- Σ19 (532)[-111] symmetric tilt grain boundary in rock-salt TiN: r2SCAN nearest-neighbor N-N distance (shortest) 2.49 Å, minimum N-Ti distance 1.95 Å, nearest-neighbor Ti-Ti distance (shortest) 2.61 Å
- twin boundary in TaN (WC-type, twin plane (10$\bar{1}$1)): r2SCAN nearest-neighbor N-N distance (shortest) 2.71 Å, minimum N-Ta distance 2.06 Å, nearest-neighbor Ta-Ta distance (shortest) 2.78 Å